BeAg2I4 (space group I-42m)
functional: SCAN+rVV10
hole mass (harmonic mean over directions): 0.648 m_e

CdHg2ZnS4 (space group I-42m)
functional: DFT-PBEsol
hole mass (harmonic mean over directions): 0.126 m_e
shear modulus (Hill average): 19.78 GPa
Young's modulus (Hill average): 53.86 GPa
elastic constant C11: 80.48 GPa
elastic constant C12: 57.65 GPa

Ca2YLu3O8 (space group Cm)
functional: DFT-r2SCAN
hole mass (harmonic mean over directions): 1.426 m_e
energy of mixing from CaLu2O4 and CaY2O4 in the Cmcm structure: 0.993 meV/atom

RbInBr2 (space group C2/c)
functional: DFT-PBEsol
hole mass (harmonic mean over directions): 0.499 m_e
shear modulus (Hill average): 3.40 GPa
Young's modulus (Hill average): 9.28 GPa
highest zone-centre vibration of the computed cell: 100.3 cm⁻¹
Poisson's ratio (Hill average): 0.367
longitudinal speed of sound in a polycrystal: 2.002 km/s

K4Pt2TeSe3 (space group Cm)
functional: MS-PBEl
remark: doubtful
hole mass (harmonic mean over directions): 1.730 m_e

Y2CBr2 (space group R-3m), free-standing 2D crystal, 1-layer slab
functional: optB88-vdW
hole mass (harmonic mean over directions): 0.714 m_e

Cs2KAu3C6 (space group C2/m)
functional: DFT-PBEsol
remark: doubtful: it relaxed to a cell whose proportions differ from the given one's by over 8%
hole mass (harmonic mean over directions): 0.687 m_e
energy of mixing from CsAuC2 and KAuC2 in the P4/mmm structure: 8.673 meV/atom

NaLiMgZrSe4 (space group P2/m)
functional: DFT-PBEsol
hole mass (harmonic mean over directions): 0.415 m_e
shear modulus (Hill average): 26.73 GPa
Young's modulus (Hill average): 66.85 GPa
highest zone-centre vibration of the computed cell: 286.0 cm⁻¹
energy of mixing from Na2MgZrSe4 and Li2MgZrSe4 in the P2/m structure: 18.65 meV/atom
Poisson's ratio (Hill average): 0.251

MgMoF6 (space group C2/m)
functional: r²SCAN+D3(BJ)
remark: doubtful
hole mass (harmonic mean over directions): 6.492 m_e

Cs4RbCuSb2 (space group R-3m)
functional: DFT (LDA)
hole mass (harmonic mean over directions): 0.917 m_e

Sr2V2O7 (space group C2/m)
functional: DFT-r2SCAN
hole mass (harmonic mean over directions): 2.932 m_e

MgCd3SSe3 (space group Cm)
functional: DFT (LDA)
hole mass (harmonic mean over directions): 0.254 m_e

Cd4ZnS4Se (space group R3m)
functional: DFT-PBEsol
hole mass (harmonic mean over directions): 0.268 m_e
shear modulus (Hill average): 19.17 GPa
Young's modulus (Hill average): 52.14 GPa
elastic constant C11: 92.60 GPa
elastic constant C12: 48.13 GPa

Mg2Ga2S5 (space group P-3m1), free-standing 2D crystal, N = 2 layers
functional: r²SCAN+D3(BJ)
hole mass (harmonic mean over directions): 0.609 m_e

HfPt4S4Se6 (space group Cm), free-standing 2D crystal, 1-layer slab
functional: r²SCAN+D3(BJ)
hole mass (harmonic mean over directions): 0.260 m_e

ZnCP2 (space group I-42d)
functional: DFT-r2SCAN
hole mass (harmonic mean over directions): 0.379 m_e

Pb8S2Te5Se (space group P2/m)
functional: DFT-PBEsol
remark: doubtful: the gap is so narrow that the bands may be inverted
hole mass (harmonic mean over directions): 0.097 m_e

FrAgSnCl4F2 (space group C2)
functional: DFT-r2SCAN
hole mass (harmonic mean over directions): 3.905 m_e
shear modulus (Hill average): 4.01 GPa
Young's modulus (Hill average): 10.80 GPa
Poisson's ratio (Hill average): 0.346
longitudinal speed of sound in a polycrystal: 2.073 km/s
transverse speed of sound in a polycrystal: 1.006 km/s

Ga2Al2NP3 (space group P3m1)
functional: SCAN+rVV10
hole mass (harmonic mean over directions): 0.335 m_e

MgCu2In2S5 (space group Cm)
functional: HLE16
hole mass (harmonic mean over directions): 0.947 m_e

Al6N4AsP (space group Cm)
functional: DFT-HSE06
hole mass (harmonic mean over directions): 0.944 m_e
energy of mixing from Al3N2P and Al3N2As in the Cmc21 structure: 1.629 meV/atom

Ca6SO2Cl6 (space group P-31m)
functional: HISS
hole mass (harmonic mean over directions): 1.772 m_e

AgZn2AlS4 (space group I-42m)
functional: DFT (LDA)
hole mass (harmonic mean over directions): 0.510 m_e
shear modulus (Hill average): 27.15 GPa
Young's modulus (Hill average): 73.35 GPa
elastic constant C11: 104.1 GPa
elastic constant C12: 70.30 GPa
elastic constant C13: 70.86 GPa

Cd4SeSTe2 (space group I-4)
functional: N12-SX
hole mass (harmonic mean over directions): 0.296 m_e

CuCd2AlS4 (space group I-4)
functional: DFT-r2SCAN
hole mass (harmonic mean over directions): 0.629 m_e
shear modulus (Hill average): 25.18 GPa
Young's modulus (Hill average): 67.69 GPa
elastic constant C11: 95.03 GPa
elastic constant C12: 63.56 GPa
elastic constant C13: 61.88 GPa

Be2Ge2PSbAs2 (space group C2)
functional: r²SCAN+rVV10
hole mass (harmonic mean over directions): 0.168 m_e

SrAlGaS4 (space group I222)
functional: HSE12
hole mass (harmonic mean over directions): 0.833 m_e
energy of mixing from SrAl2S4 and SrGa2S4 in the I422 structure: 0.745 meV/atom

demicheleite-(Cl) (bismuth sulfide chloride) (space group Pnma)
functional: r²SCAN+D3(BJ)
hole mass (harmonic mean over directions): 0.783 m_e

Hf4PdPtNi2Si4 (space group Pm)
functional: r²SCAN-L
hole mass (harmonic mean over directions): 0.630 m_e
energy of mixing from Hf2PtNiSi2 and Hf2PdNiSi2 in the R3m structure: 0.337 meV/atom

TiSnPtSe6 (space group P312)
functional: r²SCAN+rVV10
hole mass (harmonic mean over directions): 0.590 m_e

KNaPdS2 (space group Cmc21)
functional: r²SCAN+D3(BJ)+SOC
remark: doubtful
hole mass (harmonic mean over directions): 2.401 m_e

Li4LaSb3O8 (space group I4mm)
functional: DFT-PBEsol
remark: doubtful: the gap is so narrow that the bands may be inverted
hole mass (harmonic mean over directions): 0.426 m_e